Simulation summary

Q: What does r²SCAN give for AgAlGeO₄ (No. 5)?
A: The ΔE_f is -1.98 eV atom⁻¹.

Q: What does r²SCAN give for Sc4CoPt3 (Pmm2) (remark: doubtful: it includes the strain energy of another functional's geometry)?
A: The ΔE_f is -0.99 eV atom⁻¹.

Task: estimate the PBEsol result for Ni₃Ag₂CuSn₂ (No. 6).
Answer: ΔE_f -0.01 eV atom⁻¹

Q: What does PBEsol give for Li₂Sn₂Te₃ (No. 14)?
A: The ΔE_f is -0.48 eV atom⁻¹.

Q: What does r²SCAN give for LaYRe₂CSi₂ (No. 8)?
A: The ΔE_f is -0.66 eV atom⁻¹.

Q: What does GAM give for WTi4 (C2/m) (remark: doubtful: it includes the strain energy of another functional's geometry)?
A: The ΔE_f is 0.09 eV atom⁻¹.

Q: What does SevenNet-0 (machine-learned potential) give for TaRu₇ (No. 225)?
A: The ΔE_f is -0.06 eV atom⁻¹.

Q: What does PBEsol give for NiAgPd₂Sn₂ (No. 156)?
A: The ΔE_f is -0.34 eV atom⁻¹.